Computed values

RPBE//r2SCAN+rVV10 predicts that the etch step (*Si)2(*SiCl)SiCl + HF(g) → (*Si)2(*SiCl)SiF + HCl(g) (HF replacing Cl) on Si(100)-(2×1), with one Cl on each dimer atom (1.18 nm² cell) (remark: not checked against measurements) has an adsorption energy before reaction (negative if bound) of 0.02 eV, a reaction energy (from the separated reactants to the separated products) of -0.29 eV, a reaction energy (from the separated reactants to the adsorbed products, before desorption) of -0.28 eV and a desorption energy of the gaseous product of -0.01 eV.

RPBE//r2SCAN+rVV10 gives the etch step (*O)2Si(OH)2 + H3PO4(g) → (*O)Si(OH)2(OPO(OH)2) + *OH (H3PO4 breaking the Si-O back bond) on hydroxylated (0001) surface of α-quartz SiO2 with 9.7 geminal Si-OH groups per nm² (1.44 nm² cell) (remark: not checked against measurements) an adsorption energy before reaction (negative if bound) of -0.37 eV, a reaction energy (from the separated reactants to the product) of 1.09 eV and a reaction energy (from the separated reactants to the product, at the best site found) of 0.40 eV.